First-principles data

| crystal | symmetry | case | method | remark | result |
|---|---|---|---|---|---|
| post-reaction complex of the ligand exchange MoF6 + AlI3 → MoF5I + AlFI2 in the gas phase | - | 2S+1 = 1 | ωB97X-D3(BJ) | - | Mo-F distance (bond that the reaction breaks) 2.19 Å; Mo-F Mayer bond order (bond that the reaction breaks) 0.38; Al-I distance (bond that the reaction breaks) 3.70 Å; Al-I Mayer bond order (bond that the reaction breaks) 0.00; Mo-I distance (bond that the reaction forms) 2.56 Å; Mo-I Mayer bond order (bond that the reaction forms) 1.56 |
| dissociation of adsorbed CH2CHCHCH2O into adsorbed CH2CHCHCH2 and O on Rh(211) | - | - | optB88-vdW//rev-vdW-DF2 | not checked against measurements | reaction energy (each species adsorbed separately) -0.77 eV |
| diamond cubic Si | Fd-3m | B on Si's site next to Te on Si's site, charge +1, C3v symmetry, local vibrational mode: the only one, 2-fold degenerate | RPBE at r²SCAN's lattice | - | harmonic wavenumber (64-site cell, one k-point) 647 cm-1 |
| magnesium–antimony neutral-atom pair in isolation | - | lowest of the calculated electronic states | scalar-relativistic r²SCAN | - | energy of the next electron configuration found above the lowest (1.4 Å apart) 0.26 eV; energy of the next electron configuration found above the lowest (1.5 Å apart) 0.03 eV; energy of the next electron configuration found above the lowest (1.6 Å apart) 0.23 eV; energy of the next electron configuration found above the lowest (1.8 Å apart) 0.78 eV; energy of the next electron configuration found above the lowest (2.2 Å apart) 0.55 eV; energy of the next electron configuration found above the lowest (2.4 Å apart) 0.13 eV |
| C on Si's site near the interface of SiO2 on the polar faces of 4H-SiC | - | 1.4 Å into the 4H-SiC from interface 2, the C face, (000-1), of 4H-SiC against SiO2, at a site bonded to 4 C | TASK | one site in one model; a metastable level in HSE06; includes a wider rearrangement of the stack; the same calculation in HSE06 missed its lab check | transition level above valence band of 4H-SiC (+2/+1) 0.85 eV |
| molybdenite (MoS2) | P6_3/mmc, No. 194 | hydrogen in an interstitial position (H_i), under the most favourable growth conditions for the dopant, Δμ_H = -0.71 eV relative to the elemental phase | r²SCAN+rVV10 with HSE06 band edges | not checked against measurements | formation energy with Fermi level at valence band top (charge +1) 1.27 eV; formation energy with Fermi level at valence band top (charge 0) 2.26 eV; formation energy with Fermi level at valence band top (charge -1) 3.42 eV; formation energy with Fermi level in mid gap 2.01 eV |
| an isolated pair of neutral Mg and Cu atoms | - | lowest electronic state found | scalar-relativistic r²SCAN | - | highest occupied orbital energy (1 Å apart) -3.72 eV; highest occupied orbital energy (1.1 Å apart) -3.64 eV; highest occupied orbital energy (1.2 Å apart) -3.63 eV; highest occupied orbital energy (1.3 Å apart) -3.65 eV; highest occupied orbital energy (1.4 Å apart) -3.67 eV; highest occupied orbital energy (1.5 Å apart) -3.71 eV |
| Cu3Au-type Pt3Sn | - | r2SCAN-optimized geometry | r²SCAN + Boltzmann transport with a constant mean free path | this method missed its lab check; the lattice has imaginary phonons at 295 K in one or more functionals; the mean Hall coefficient's sign depends on the scattering that is assumed; the bands' parts of the mean Hall coefficient nearly cancel, so unequal scattering could change even its sign | ordinary weak-field Hall coefficient at 295 K (negative if electron-like) 2.97 ×10⁻¹⁰ m³/C |
| the gas-phase reaction SiI3OCH(CH2N(CH3)2)(CH3) → CH3N(CH3)CH2CHCH2 + SiI3OH | - | - | rev-vdW-DF2//PBE0-D3(BJ) | the same calculation in ωB97M-V missed its lab check on main-group barriers | activation enthalpy at 298 K (one step) 185.7 kJ/mol |
| carbon-doped oxide (SiCOH) with two CH3 for every three Si (amorphous Si27C18O45H54 model) | - | reaction Si-O + CH3OH → Si-OCH3 + H-O of one molecule with one Si-O bond, scission of a representative 1.62 Å bond, with 3 O and 1 C around the attacked silicon and 2 Si subtending 150° at the leaving oxygen | PBE0-D3(BJ) on r²SCAN+rVV10 geometries | the glass is a bond-switching model | calculated gap of the cell at Γ (before the molecule comes) 7.91 eV; calculated gap of the cell at Γ (with the molecule beside it, before it reacts) 7.65 eV; calculated gap of the cell at Γ (at the transition state) 7.28 eV; calculated gap of the cell at Γ (in the product) 7.89 eV |
| amorphous ternary oxide containing indium and zinc in a mole ratio of 1 to 3 | - | O atom (bonded to 1 In and 3 Zn at 1.89 to 2.41 Å), undefected host, quenched structure no. 4 | r2SCAN | such values missed their lab check; a learned potential made the glass; the sign means little, as η is near 1 | quadrupole coupling C_Q of ¹⁷O -1.36 MHz; field-gradient asymmetry η 0.92 |
| gaseous MoCl2(CO)⁺ | - | quartet, cation of: carbonyldichloromolybdenum | PBE0-D3(BJ)//ωB97X-D3(BJ) | the doublet is spin-contaminated, so the true gap may differ much | electronic energy of the doublet relative to the quartet 0.33 eV |
| vacancy of N beside a vacancy of N in free-standing monolayer h-BN | - | - | HSE06 | such values missed their lab check | transition level above valence band (+2/+1) -1.17 eV; transition level relative to the vacuum level (+2/+1) -7.74 eV; transition level above valence band (+1/0) 0.70 eV; transition level relative to the vacuum level (+1/0) -5.87 eV; transition level above valence band (0/-1) 4.48 eV; transition level relative to the vacuum level (0/-1) -2.09 eV |
| non-crystalline InGaZnO4 formed by cooling at 270 kelvin per picosecond | - | O atom (neighbours Ga at 1.82 Å (which has 4 O), In at 2.10 Å (5 O), In at 2.45 Å (6 O)), quenched configuration 4, free of defects, after an energy-lowering rearrangement, broadening width 1 eV, measured ZnO peak used as the energy calibration standard | r²SCAN with half a core hole | not checked against measurements; a learned potential made the glass | peak cross-section of the O K-edge absorption (1st of 3 peaks) 0.79 Mb; peak cross-section of the O K-edge absorption (2nd of 3 peaks) 1.04 Mb; peak cross-section of the O K-edge absorption (3rd of 3 peaks) 0.42 Mb |
| bare InN(11-20) surface | - | reaction Ge (adatom) + In (top layer) → Ge (top layer) + In (adatom) (incorporation of an adatom), 1.40 nm² surface cell | rev-vdW-DF2//r²SCAN+rVV10 | not checked against measurements | incorporation energy (negative if favourable) -1.44 eV |
| the reaction P2* → 2 P* on Ni-terminated δ-Ni2Si(100) (axes b < a < c) | - | - | optB88-vdW//rev-vdW-DF2 | not checked against measurements; the surface itself rearranges | reaction energy (each species adsorbed separately) -0.57 eV |
| fluorinated rutile SnO2(110), with 4.7 terminal F and 4.7 bridging F per nm², after adsorbing 3.1 HF per nm² | - | 1.29 nm² cell | r²SCAN+rVV10 | a rebuilt layer, which a real surface needn't reach; from a provisional projection; sensitive to the slab's thickness | mean H-O ICOHP (added H bonded to 1 O) -9.13 eV; mean H-O bond order ICOBI (added H bonded to 1 O) 0.74 |
| rhombohedral InGaZnO4 (R3m) with H substituting for 2.78% of the O (1.4×10²¹ dopants per cm³) | - | crystal with Ga and Zn in separate layers, periodic array of neutral dopants, site beside 1 Ga and 3 Zn, at the undoped r2SCAN lattice, site symmetry m, no spin-orbit coupling | r2SCAN | not checked against measurements | Fermi level above the conduction band edge 1.109 eV |
| CF2 adsorbed on bare anatase TiO2(101) | - | coverage 0.86 per nm², intact | RPA@PBEsol//r²SCAN+rVV10 | not checked against measurements; at best metastable, as a reacted form is lower in r2SCAN+rVV10 | adsorption energy (negative if bound) -1.13 eV |
| Zr7P4 | C2/m, No. 12 | - | r²SCAN+rVV10//rev-vdW-DF2 | not checked against measurements | harmonic enthalpy of formation at 298 K (from solid Zr and black phosphorus) -1.318 eV/atom |
| gaseous WO | - | - | ωB97M-V//PBE0-D3(BJ) | spin-orbit coupling is treated only roughly; a ground state's spin is unsure | energy of the broken-symmetry singlet relative to the triplet 38.8 kJ/mol |
| lanthanum-doped wurtzite GaN (33.3% of cation sites) | - | (0001) film, 0% epitaxial strain, one Ga32La16N48 SQS supercell, single-domain state | LDA | not checked against measurements | elastic constant C11 165 GPa; elastic constant C12 95 GPa; elastic constant C13 105 GPa; elastic constant C33 215 GPa; elastic constant C44 33 GPa |
| O at an interstitial site in amorphous In-Ga-Zn oxide (In:Ga:Zn = 1:1:2 at. ratio) | - | at a site where it rests at charge 0 as a peroxide ion, with O bonded to Ga at 1.89 Å, Ga at 1.97 Å, and O bonded to Zn at 2.10 Å, In at 2.14 Å, Fermi level at the conduction band minimum, against ½O2 | r2SCAN | a learned potential made the glass; not checked against measurements, and a related check on crystals missed; one site in one model | formation energy (charge 0) 0.86 eV |
| dissociation of adsorbed CH2C(O)CHC(CH)O into adsorbed CH2C(O)CHC(C)O and H on Mo(321) | - | - | harmonic transition-state theory on rev-vdW-DF2 | this method missed its lab check on barriers | log10 of the forward rate constant in s⁻¹ (200 °C) 10.9; log10 of the forward rate constant in s⁻¹ (300 °C) 11.3; log10 of the forward rate constant in s⁻¹ (400 °C) 11.6; log10 of the backward rate constant in s⁻¹ (300 °C, per site at unit coverages) 5.2 |